Computed values

Within r²SCAN+rVV10, Si on Se's site in cristobalite-like GeSe2 (I-42d) is found to have a d<sub>NN</sub>(Si–Se) at q = +2 of 2.45 angstrom, a Si off-site displacement, q = +2 of 2.08 angstrom, a d<sub>NN</sub>(Si–Ge) at q = +1 of 2.48 angstrom, a Si off-site displacement, q = +1 of 0.59 angstrom, a d<sub>NN</sub>(Si–Ge) at q = 0 of 2.47 angstrom and a Si off-site displacement, q = 0 of 0.79 angstrom.

A Si atom occupying a Se lattice site (Si<sub>Se</sub>) in monoclinic As<sub>2</sub>Se<sub>3</sub> (P2<sub>1</sub>/c, no. 14) (on the 4e site with 2 As neighbours at a mean 2.43 Å) was studied in HSE, where its d<sub>NN</sub>(Si–Se) at q = +2 equals 2.26 angstrom, its Si off-site displacement, q = +2 equals 1.71 angstrom, its d<sub>NN</sub>(Si–Se) at q = +1 equals 2.26 angstrom, its Si off-site displacement, q = +1 equals 1.61 angstrom, its d<sub>NN</sub>(Si–As) at q = 0 equals 2.38 angstrom and its Si off-site displacement, q = 0 equals 0.73 angstrom.